scandium nickel borocarbide in I4/mmm, No. 139, (100) facet, d<sub>slab</sub> = 10.0 Å by r2SCAN+rVV10 => work function 4.54 eV
Nb1 P1 Sc1 in Pnma, No. 62, (110) facet, d<sub>slab</sub> = 9.4 Å by optPBE-vdW => work function 3.77 eV
Pd8 Sb1 Zn2 in C2/m, No. 12, (110) facet, d<sub>slab</sub> = 11.6 Å by r2SCAN+SOC => work function 4.55 eV
Ag1 Cu1 In1 Y1 in F-43m, No. 216, (110) facet, d<sub>slab</sub> = 4.8 Å by WC => work function 3.28 eV
CaRhSn2 in Cmcm, (001) surface, 3.7 Å film by r2SCAN+SOC => work function 4.33 eV
Pd3 Se2 in Cmcm, No. 63, (100) facet, d<sub>slab</sub> = 7.1 Å by SOGGA => work function 4.88 eV
In1 Se4 Y5 in I4/m, No. 87, (110) facet, d<sub>slab</sub> = 12.9 Å by MS-B86bl => work function 2.27 eV
Ba1 La2 Pt1 in R-3m, No. 166, (11-20) facet, d<sub>slab</sub> = 10.6 Å by PBEsol => work function 2.78 eV